Simulation summary

With r2SCAN+rVV10, we obtain for one He atom in vitreous In₂O₃ (at one cell's bottleneck, in a ring of 3 In and 3 O atoms, centred 1.82 Å from the nearest atom of the undisturbed glass, closest contact He to O 2.03 Å, at the transition state) (remark: a learned potential made the glass) a Bader charge on He of -0.05 e, a maximum host-atom displacement of 0.33 Å and a deformation energy of the glass of 0.31 eV.